First-principles data

PBEsol ΔSCF on r²SCAN+rVV10 geometries run on bare Ir(111), surface Ir atom (bonded to 9 Ir, and to 2 O of the adsorbate; 0.1 Å above the adsorbate-free surface's top heavy atom) beside the adsorbed product of the step O2 → O* + O* (O2 dissociates at its O-O bond), coverage 0.98 per nm² (remark: the product may have lower forms) finished: Ir 4f7/2 core-level binding energy relative to E_F (calibrated against one experimental peak) = 60.83 eV, Ir 4f7/2 chemical shift referenced to the substrate's own Ir 4f7/2 line = 0.03 eV